Pd (111) (Fm-3m) on top of MgSb2O6 (100) (P4_2/mnm), coincidence cell 2
functional: r²SCAN+rVV10
remark: this method failed a lab check: work of separation
work of separation per unit area: 1.38 J/m2

Ti3Y–Al2O3 interface
functional: r²SCAN with HSE06 band edges
remark: a learned potential made the glass; doubtful
Schottky barrier to the valence band: 4.84 eV

P4/mmm Ba2Nb5O9(001) on F-43m BeTe(100), fit 2
functional: r²SCAN+rVV10
remark: this method failed a lab check: work of separation
work of separation per unit area: 1.52 J/m2

Immm Na2PtO2(001) on P-3m1 SnS2(0001)
functional: r²SCAN+rVV10
work of separation per unit area: 0.613 J/m2
minimum interfacial distance: 2.85 Å
interfacial dipole: -2.34 eV

P-6m2 NbN(10-10) on P63/mmc VP(10-10)
functional: r²SCAN+rVV10
work of separation per unit area: 1.83 J/m2
minimum interfacial distance: 1.70 Å
Φ(NbN) − Φ(VP): 0.624 eV

Au (111) (Fm-3m) on top of Sr3P2O8 (0001) (R-3m)
functional: r²SCAN+rVV10
remark: this method failed a lab check: work of separation
work of separation per unit area: 0.530 J/m2

InOCl/GeI2 heterobilayer
functional: HSE06 with r²SCAN's spin-orbit shift
computed band gap Eg of GeI2: 2.66 eV
computed band gap Eg of InOCl: 4.25 eV

Cu (110) (Fm-3m)/Na2PtO2 (001) (Immm) Schottky contact
functional: r²SCAN+rVV10 with HSE06 band edges
remark: this method failed a lab check: a barrier's change between two metals on one substrate
Schottky barrier to the conduction band: 1.48 eV
Schottky barrier to the valence band: 1.71 eV

YRh2 (100) (Fd-3m) on top of TiAl (001) (P4/mmm), coincidence cell 2
functional: r²SCAN+rVV10
work of separation per unit area: 4.43 J/m2
minimum interfacial distance: 2.38 Å
Φ(YRh2) − Φ(TiAl): -0.341 eV

I41/a SrWO4(001) on P-43m Cu3TaS4(100)
functional: r²SCAN+rVV10
minimum interfacial distance: 2.00 Å

C (0001) (P6_3/mmc)/TlInTe2 (100) (I4/mcm) Schottky contact
functional: r²SCAN+rVV10 with HSE06 band edges
remark: this method failed a lab check: a barrier's change between two metals on one substrate
Schottky barrier to the conduction band: 0.0114 eV
Schottky barrier to the valence band: 0.901 eV

TiPtSn (110) (F-43m)/ZrO2 (100) (P4_2/nmc) heterojunction
functional: r²SCAN+rVV10 with HSE06 band edges
valence band offset of TiPtSn with respect to ZrO2: 3.88 eV
conduction band offset of TiPtSn with respect to ZrO2: -0.604 eV